{"compound": "calcium difluoride", "space_group": "#189", "system": "neutral H interstitial (H_i), F-rich limit, 27-atom supercell", "method": "LDA", "remark": "doubtful: it includes the strain energy of another functional's geometry", "formation energy [eV]": 2.72}
{"compound": "ZnNbF6", "space_group": "#149", "system": "neutral Ar interstitial (Ar_i), 24-atom supercell, elemental reference states", "method": "PBEsol", "formation energy [eV]": 2.66}
{"compound": "ordered SnS0.5Se0.5", "space_group": "#160", "system": "neutral Sn monovacancy (VSn) (next to 3 Se), 28-atom supercell, elemental reference states", "method": "PET-MAD-S 1.6 (machine-learned potential)", "remark": "doubtful: it includes the strain energy of another functional's geometry", "formation energy [eV]": 1.15}
{"compound": "WMo3Se7Te", "space_group": "#6", "system": "neutral H interstitial (H_i), 24-atom supercell, elemental reference states", "method": "MACE-MPA-0 (machine-learned potential)", "remark": "doubtful: it includes the strain energy of another functional's geometry", "formation energy [eV]": 0.68}
{"compound": "Hf4SnC2Bi", "space_group": "#187", "system": "neutral Bi on the Hf site (BiHf) (site 1 of 2), 32-atom supercell, elemental reference states", "method": "MS-B86bl", "remark": "doubtful: it includes the strain energy of another functional's geometry", "formation energy [eV]": 4.85}
{"compound": "alpha-K3NiO2", "system": "neutral Ni monovacancy (VNi), 24-atom supercell, elemental reference states", "method": "r²SCAN+rVV10", "remark": "doubtful: it includes the strain energy of another functional's geometry", "formation energy [eV]": 1.49}
{"compound": "In3Al3As4Sb2", "space_group": "#8", "system": "neutral Sb on the In site (SbIn) (next to 3 As and 1 Sb), 36-atom supercell, elemental reference states", "method": "PBEsol", "formation energy [eV]": 1.45}
{"compound": "ZrMo3C2N2", "space_group": "#12", "system": "neutral C on the N site (CN), 32-atom supercell, elemental reference states", "method": "r²SCAN+rVV10", "remark": "doubtful: it includes the strain energy of another functional's geometry", "formation energy [eV]": 1.89}
{"compound": "Mg3S2Se", "space_group": "#9", "system": "neutral S monovacancy (VS) (site 1 of 2), 72-atom supercell, elemental reference states", "method": "r2SCAN", "formation energy [eV]": 4.83}
{"compound": "NiZn2Al6", "space_group": "#157", "system": "neutral Zn monovacancy (VZn), 27-atom supercell, elemental reference states", "method": "LDA", "remark": "doubtful: it includes the strain energy of another functional's geometry", "formation energy [eV]": 1.16}
{"compound": "ordered Ge0.4Si0.6", "space_group": "#8", "system": "neutral Ge monovacancy (VGe) (site 3 of 4), Ge-rich limit, 30-atom supercell", "method": "PBEsol", "remark": "doubtful: it relaxed to a cell whose proportions differ from the given one's by over 8%", "formation energy [eV]": 3.27}
{"compound": "SrCa3Au4", "space_group": "P4/mmm", "system": "neutral Ca vacancy (site 1 of 3), 32-atom cell, from the pure elements", "method": "PET-MAD-S 1.6 (machine-learned potential)", "formation energy [eV]": 2.05}
{"compound": "La8AsSe4S3", "space_group": "#166", "system": "neutral La monovacancy (VLa) (next to 1 As, 2 S and 3 Se), 32-atom supercell, elemental reference states", "method": "PET-MAD-S 1.6 (machine-learned potential)", "formation energy [eV]": 2.48}
{"compound": "Sr3Si5", "space_group": "P31m", "system": "neutral Si vacancy (3-fold site), 48-atom cell, Si-rich", "method": "r²SCAN+SOC", "remark": "doubtful", "formation energy [eV]": 1.98}
{"compound": "RuNiCu8Al2", "space_group": "#156", "system": "neutral Al monovacancy (VAl) (next to 8 Cu), 36-atom supercell, elemental reference states", "method": "PBEsol", "remark": "doubtful", "formation energy [eV]": 1.48}
{"compound": "strontium tellurate", "space_group": "#15", "system": "neutral Sr on the Te site (SrTe), 24-atom supercell, elemental reference states", "method": "revTPSS", "remark": "doubtful: it includes the strain energy of another functional's geometry", "formation energy [eV]": 3.22}
{"compound": "Zr3NbC2N2", "space_group": "#187", "system": "neutral C monovacancy (VC), 32-atom supercell, elemental reference states", "method": "r2SCAN", "formation energy [eV]": 0.97}
{"compound": "Mg2Ir3Zn6", "space_group": "#12", "system": "neutral Ir monovacancy (VIr) (next to 1 Ir, 3 Mg and 8 Zn), 33-atom supercell, elemental reference states", "method": "PET-OMat-S (machine-learned potential)", "formation energy [eV]": 0.99}
{"compound": "In6P2As3Sb", "space_group": "#1", "system": "neutral As on the In site (AsIn) (site 6 of 6), 24-atom supercell, elemental reference states", "method": "HSE06", "remark": "doubtful: it includes the strain energy of another functional's geometry", "formation energy [eV]": 2.04}
{"compound": "ordered Mg0.125Zn0.875O", "space_group": "#160", "system": "neutral O monovacancy (VO) (site 4 of 8), 48-atom supercell, elemental reference states", "method": "r2SCAN", "formation energy [eV]": 4.11}
{"compound": "WTi8CrC10", "space_group": "#12", "system": "neutral Cr on the Ti site (CrTi) (site 3 of 4), 40-atom supercell, elemental reference states", "method": "optB88-vdW", "remark": "doubtful: it includes the strain energy of another functional's geometry", "formation energy [eV]": 2.23}
{"compound": "Mo2RhPt", "space_group": "#25", "system": "neutral Pt monovacancy (VPt), 32-atom supercell, elemental reference states", "method": "PET-OMAD-S (machine-learned potential)", "formation energy [eV]": 3.48}
{"compound": "Ca3Mg4Ge4", "space_group": "C2/m", "system": "neutral Ca vacancy (13-fold site), 33-atom cell, from the pure elements", "method": "r²SCAN+rVV10", "formation energy [eV]": 2.14}
{"compound": "Li2LaYTe4", "space_group": "#10", "system": "neutral Y on the Li site (YLi) (site 1 of 2), 32-atom supercell, elemental reference states", "method": "PET-OMat-S (machine-learned potential)", "formation energy [eV]": -0.47}